Calculated properties

formula  symmetry  case  method  remark  surface formation energy [J m-2]
C54 TiSi2  #70  (001) surface, 6.4 Å thick layer  PBE+rVV10L  doubtful: it includes the strain energy of another functional's geometry  2.19
BaCr2As2  #139  (101) surface, 3.8 Å thick layer  PBE  not the ground state; doubtful: it includes the strain energy of another functional's geometry  0.87